First-principles data

r2SCAN+rVV10 gives amorphous Al51Ba27Si16Hf6 oxynitride with 36% N (remark: a learned potential made the glass) a density of 4.330 g/cm³, a Young's modulus of 98.260 GPa, a mean coordination of the cations of 5.038, a mean bond length of 2.239 Å and a formation energy of -2.498 eV/atom. r2SCAN+rVV10 predicts that germanium-antimony-tellurium-selenium glass (22 at.% Ge, 22 at.% Sb, 32 at.% Te and 24 at.% Se) (remark: a learned potential made the glass; this method failed its lab check; its conductivities tend to be low) has a Allen-Feldman thermal conductivity (100 K) of 0.138 W/(m K), a Allen-Feldman thermal conductivity (150 K) of 0.144 W/(m K), a Allen-Feldman thermal conductivity (200 K) of 0.147 W/(m K), a Allen-Feldman thermal conductivity (250 K) of 0.148 W/(m K), a Allen-Feldman thermal conductivity (400 K) of 0.149 W/(m K) and a Allen-Feldman thermal conductivity (500 K) of 0.150 W/(m K). r2SCAN+rVV10 predicts that Si₃₂.₁Al₈.₅O₂₃.₇N₃₅.₆ glass (remark: a learned potential made the glass) has an electronic dielectric constant of 3.45 and a static dielectric constant of 7.73. r2SCAN+rVV10 predicts that SiB₀.₆₃₉ glass (mass density 2.450 g cm⁻³) (remark: a learned potential made the glass) has a harmonic heat capacity (500 K) of 1.01 J/(g K) and a harmonic heat capacity (600 K) of 1.05 J/(g K). r2SCAN predicts that Hᵢ in Al₂MgO₄ glass (mean over sites, Fermi level at the valence band's top, against H2 molecules) (remark: the same calculation in HSE06 failed its lab check; a learned potential made the glass) has a formation energy (charge +1) of -2.33 eV, a formation energy (charge 0) of 1.87 eV and a formation energy (charge -1) of 3.44 eV. r2SCAN+rVV10 predicts that amorphous Sb21Se79 (remark: a learned potential made the glass) has a harmonic heat capacity (500 K) of 0.279 J/(g K) and a harmonic heat capacity (600 K) of 0.281 J/(g K). r2SCAN gives Si₃₂.₅B₄.₉O₄₃.₂N₁₉.₄ glass (remark: a learned potential made the glass) a static dielectric constant of 4.861. r2SCAN predicts that Hf-La-Zr-O glass (cation ratio Hf:La:Zr = 47:32:21) (remark: a learned potential made the glass) has a static dielectric constant of 21.577. r2SCAN gives germanium-arsenic-selenium glass (11 at.% Ge, 19 at.% As and 70 at.% Se) (remark: a learned potential made the glass) a static dielectric constant of 9.434. r2SCAN+rVV10 gives amorphous Hf78Y22 oxynitride with 47% N (remark: a learned potential made the glass; this method failed its lab check; its conductivities tend to be low) a Allen-Feldman thermal conductivity at 300 K of 0.783 W/(m K) and a thermal diffusivity at 300 K of 0.335 mm²/s. r2SCAN+rVV10 predicts that amorphous Al76Zr24 oxide (remark: a learned potential made the glass) has a harmonic heat capacity (100 K) of 0.199 J/(g K), a harmonic heat capacity (150 K) of 0.342 J/(g K), a harmonic heat capacity (200 K) of 0.466 J/(g K), a harmonic heat capacity (250 K) of 0.566 J/(g K), a harmonic heat capacity (300 K) of 0.644 J/(g K) and a harmonic heat capacity (400 K) of 0.749 J/(g K). HSE06 predicts that Si-Y-Mg-O glass (cation ratio Si:Y:Mg = 60:23:17) (remark: a learned potential made the glass) has a calculated gap with tail states of 6.036 eV. r2SCAN gives indium-germanium-selenium glass (11 at.% In, 19 at.% Ge and 70 at.% Se) (remark: a learned potential made the glass) a static dielectric constant of 11.117. r2SCAN+rVV10 predicts that (Si₀.₅₅Zr₀.₂₅Ti₀.₂)O₂ glass (remark: a learned potential made the glass; this method failed its lab check; its conductivities tend to be low) has a Allen-Feldman thermal conductivity at 300 K of 0.823 W/(m K) and a thermal diffusivity at 300 K of 0.407 mm²/s. r2SCAN+rVV10 predicts that boron-carbon glass (28 at.% B and 72 at.% C, mass density 2.901 g cm⁻³) (remark: a learned potential made the glass) has a mean Born charge (B) of 1.26 e and a mean Born charge (C) of -0.49 e. r2SCAN with HSE06's shift predicts that germanium-antimony-tellurium glass (38 at.% Ge, 8 at.% Sb and 54 at.% Te) (remark: a learned potential made the glass) has a refractive index at 1550 nm of 4.936.